Computed values

| compound | case | method | remark | segregation energy averaged over the antisite atoms (from a substitutional site in bulk CuAl2, negative = favourable) [eV] |
|---|---|---|---|---|
| Cu substituting for Al at the asymmetric 31° grain boundary (-5 -3 4)/(-3 2 1) in θ-CuAl2 | most favorable arrangement found at an antisite density of 1.81 nm⁻² | DFT-PBEsol | not checked against measurements | -0.63 |